DFT results

| formula | space group | system | theory | remark | result | experiment |
|---|---|---|---|---|---|---|
| Y4ZnN3 | P63/mmc | neutral Y vacancy (6-fold site), calculated in a cell of 48 atoms | HSE06 hybrid DFT | - | density of states within about 0.4 eV of the Fermi level 0.314 states/eV per atom | - |
| BaSr | - | (10-10) film, about 11 Å thick, with Cs for the outermost Ba | r2SCAN meta-GGA | - | work function 2.13 eV | - |
| PtAg2Cu4 | R3m | - | EAM (force field) | - | shear modulus (Hill average) 36.85 GPa; Young's modulus (Hill average) 100.5 GPa; elastic constant C11 186.5 GPa; elastic constant C12 98.91 GPa; elastic constant C13 81.17 GPa; elastic constant C33 209.2 GPa | - |
| Al | - | (001) film, about 12 Å thick, with Cu for the outermost Al | DFT (PBEsol) | - | work function 4.18 eV | - |
| Y2NCl3 | Pbcn | neutral N vacancy, 24-atom cell | r²SCAN+rVV10 | - | calculated widest gap near the Fermi level 1.860 eV; calculated gap between filled and empty levels 0.383 eV | - |
| YPd6Cu6 | C2/m | neutral Pd antisite on the Cu site (site 2 of 2), relative to the pure elements, supercell of 26 atoms | DFT (PBEsol) | - | formation energy 0.18 eV | - |
| Na4In3RhSe8 | R-3m | - | DFT (PBEsol) | - | bulk modulus 45 GPa | - |
| La5In3 | I4/mcm | (100) facet, 12.7 Å thick film | DFT (PBEsol) | - | density of states within about 0.2 eV of the Fermi level 1.242 states/eV per atom | - |
| Pt2Cu3 | P42/m | neutral Pt vacancy, calculated in a cell of 40 atoms | HSE06 hybrid DFT | - | density of states within about 0.4 eV of the Fermi level 0.344 states/eV per atom | - |
| Sc2Bi2Se4TeS | C2/m | - | r²SCAN+rVV10 | - | mean distance from Bi to its 6 nearest neighbours 2.932 Å; mean distance from Sc to its 6 nearest neighbours 2.814 Å | - |
| Ba2MgCu3As4 | P-4m2 | neutral As vacancy (site 2 of 3), 30-atom cell, from the pure elements | r2SCAN meta-GGA | - | formation energy 0.80 eV | - |
| Nb2PtPd9 | P4/mmm | Au substituting for Pd (site 3 of 4), substitution level 1/18 | r2SCAN meta-GGA | - | density of states within about 0.4 eV of the Fermi level 0.561 states/eV per atom | - |
| La3Rh2In3 | C2/m | (010) facet, 11.9 Å thick film | PET-OMAD-S (machine-learned potential) | - | surface energy 1.05 J/m2 | - |
| Mg2FeCo3 | R-3m | Zn substituting for Co, 1 in 12 | DFT (PBEsol) | - | density of states within about 0.4 eV of the Fermi level 1.024 states/eV per atom; spin polarisation near the Fermi level -40.07 %; largest spin moment on one atom 2.281 μB | - |
| RuCuAl2 | Fm-3m | (110) surface, 8.4 Å film | DFT (PBEsol) | - | work function 4.76 eV | - |
| Ti2BN | Cmcm | neutral N vacancy, 32-atom cell | r2SCAN meta-GGA | - | density of states within about 0.4 eV of the Fermi level 0.399 states/eV per atom | - |
| La3Rh2NiSn3 | P-62m | (10-10) facet, 12.9 Å thick film | DFT-LDA | doubtful: it includes the strain energy of another functional's geometry | surface energy 1.27 J/m2 | - |
| CoPt8 | I4/mmm | (100) facet, 4.1 Å thick film | r2SCAN meta-GGA | - | density of states within about 0.2 eV of the Fermi level 1.093 states/eV per atom; largest spin moment on one atom 2.279 μB | - |
| dilithium oxide (Li2O) | - | (311)-oriented film, approximately 14 Å thick | TM | doubtful | calculated band gap 0.92 eV | - |
| CaPtAl2 | R3m | (11-20) facet, 10.8 Å thick film | DFT (PBEsol) | - | work function 3.95 eV | - |
| HfZr4MoN6 | P3m1 | O substituting for N (site 4 of 6), substitution level 1/24 | r2SCAN meta-GGA | - | substitution energy -1.68 eV | - |
| La3Li3Bi4 | I-43d | - | HSE06 hybrid DFT | - | calculated band gap 0.68 eV | - |
| BeAg2GeSe4 | I-4 | As substituting for Se, substitution level 1/16 | r2SCAN meta-GGA | - | substitution energy 1.43 eV | - |
| K2TlPO4 | Imm2 | (100) facet, 8.5 Å thick film | HSE06 hybrid DFT | - | calculated smallest direct gap 3.380 eV | - |
| Zr2Ti4MoN7 | P-1 | neutral N vacancy (next to 1 Mo, 4 Ti and 1 Zr), calculated in a cell of 42 atoms | DFT-LDA | doubtful: the cells may differ in a second way, such as a distortion that only some of them made, so their differences needn't come from the stated change | density of states within about 0.4 eV of the Fermi level 0.413 states/eV per atom | - |
| BaZn3Ga4 | P4/mmm | Pb substituting for Ga, 1 in 16 | DFT-LDA | doubtful: it includes the strain energy of another functional's geometry | substitution energy 0.38 eV | - |
| BeZn2SeTe2 | P3m1 | (11-20) facet, 10.2 Å thick film | r²SCAN+SOC | doubtful: it includes the strain energy of another functional's geometry | surface energy 0.33 J/m2 | - |
| HgSe | Pnma | - | HSE06+D3 | - | lattice constant a 8.666 Å; lattice constant b 4.191 Å; lattice constant c 6.406 Å; density 7.981 g/cm³; mean distance to the nearest neighbour 2.565 Å; mean spacing of the layers 4.333 Å | HgSe (cubic, F-43m): density = 8.21 g/cm³ (298 K) |
| In3GaAs4 | P3m1 | (11-20) facet, 8.4 Å thick film | PET-OMat-S+D3(BJ) (machine-learned potential) | - | surface energy 0.59 J/m2 | - |
| ScHf3C2S2 | P3m1 | - | DFT (PBEsol) | - | elastic constant C33 333.4 GPa; elastic constant C44 144.7 GPa; Poisson's ratio (Hill average) 0.202; longitudinal speed of sound in a polycrystal 6.017 km/s; transverse speed of sound in a polycrystal 3.678 km/s; elastic Debye temperature 495.1 K | - |
| Ca2RuNiGe2 | P-4m2 | Co substituting for Ru, substitution level 1/4 | r²SCAN+rVV10 | - | density of states within about 0.4 eV of the Fermi level 0.562 states/eV per atom; spin polarisation near the Fermi level 5.32 %; net spin moment of the cell 1.98 μB; largest spin moment on one atom 1.504 μB | - |
| TiRu4Si3 | Pmmm | - | MACE-MPA-0 (machine-learned potential) | - | formation energy -0.73 eV/atom | - |